Simulation summary

TPSS gives the (110) CsAuTe2Se surface (No. 15) (11.6 Å film) an ionization energy of 3.94 eV.
r2SCAN+D3(BJ)-ATM gives a two-dimensional crystal of GeAsSe (No. 12) (5 layers) an ionization energy of 4.96 eV.
HLE16 gives the (11-20) TlCdSbBr6 surface (No. 149) (14.3 Å film) an ionization energy of 8.27 eV.
HISS gives a sheet of HfSn3S5Se3 (Pm) (1 layer) an ionization energy of 6.93 eV.
hybrid DFT (HSE06) gives the (100) surface of BaLaFeO4 (I4mm) (7.5 Å film) an ionization energy of 4.30 eV.
DFT-LDA gives the (110) CaLaAgTe3 surface (No. 11) (7.7 Å film) an ionization energy of 4.71 eV.
hybrid DFT (HSE06) gives the (11-20) NiSiP2 surface (No. 156) (5.2 Å film) an ionization energy of 5.21 eV.
WC predicts that the (010) CaO2 surface (No. 15) (7.1 Å film) has an ionization energy of 3.98 eV.
HSE06@PBE predicts that the (010) surface of Al2GaPAs2 (Imm2) (5.9 Å film) has an ionization energy of 5.79 eV.
r2SCAN+SOC gives the (10-10) LuAgTe2 surface (No. 164) (11.1 Å film) an ionization energy of 5.19 eV.
hybrid DFT (HSE06) predicts that the (001) surface of Bi2SSe2 (Pnma) (11.5 Å film) has an ionization energy of 5.93 eV.
hybrid DFT (HSE06) gives the (110) SrCaSn surface (No. 216) (16.3 Å film) an ionization energy of 3.42 eV.
hybrid DFT (HSE06) predicts that the (100) surface of Zr2N2O (C2/m) (9.5 Å film) has an ionization energy of 4.85 eV.
r2SCAN+D3(BJ)-ATM gives the (010) LaSeO3F surface (No. 2) (13.4 Å film) an ionization energy of 5.61 eV.
HISS predicts that the (100) surface of Mg2Zn3S5 (Imm2) (3.9 Å film) has an ionization energy of 7.48 eV.
HSE06@PBE predicts that the (100) Mg2SSe surface (No. 59) (9.4 Å film) has an ionization energy of 5.55 eV.
DFT-LDA predicts that the (11-20) Pb3Sn2STe4 surface (No. 160) (6.7 Å film) has an ionization energy of 4.69 eV.
DFT (PBEsol) gives the (100) rutile PbO2 surface (5.0 Å film) an ionization energy of 7.75 eV.
DFT (r2SCAN) gives the (010) surface of ThTlTe2Br (P21/m) (6.7 Å film) an ionization energy of 5.50 eV.
DFT (PBEsol) gives the (11-20) surface of Mg2PbS3 (P-3m1) (5.7 Å film) an ionization energy of 4.45 eV.
HSE06+D3 gives a two-dimensional crystal of Zr4S7Se (No. 8) (1 layer) an ionization energy of 6.91 eV.
DFT (PBEsol) predicts that the (001) surface of CaSe2O5 (C2/c) (10.7 Å film) has an ionization energy of 6.60 eV.
DFT (PBEsol) gives the (100) surface of Cd2SnSiP4 (I-4) (14.4 Å film) an ionization energy of 5.00 eV.
DFT (PBEsol) gives the (11-20) Cs2Y2S3Te surface (No. 156) (6.2 Å film) an ionization energy of 3.74 eV.
r2SCAN+D3(BJ) gives a two-dimensional crystal of DySBr (No. 59) (2 layers) an ionization energy of 6.72 eV.
DFT (PBEsol) gives the (010) surface of Sn2Se3 (Pnma) (4.0 Å film) an ionization energy of 5.61 eV.
r2SCAN+D3(BJ) predicts that a two-dimensional crystal of MgV2Cl6 (No. 12) (2 layers) (remark: not the ground state) has an ionization energy of 5.32 eV.
HISS+SOC predicts that the (101) tetragonal HfO2 surface (11.7 Å film) has an ionization energy of 8.39 eV.
hybrid DFT (HSE06) gives the (110) CuV2O6 surface (No. 2) (9.6 Å film) an ionization energy of 9.21 eV.
r2SCAN+SOC gives the (101) MgZrN2 surface (No. 141) (4.0 Å film) an ionization energy of 4.35 eV.
hybrid DFT (HSE06) gives the (100) surface of InAl2AsSb2 (Imm2) (10.8 Å film) an ionization energy of 5.41 eV.
DFT (r2SCAN) gives the (11-20) SrRhF6 surface (No. 166) (7.2 Å film) an ionization energy of 7.82 eV.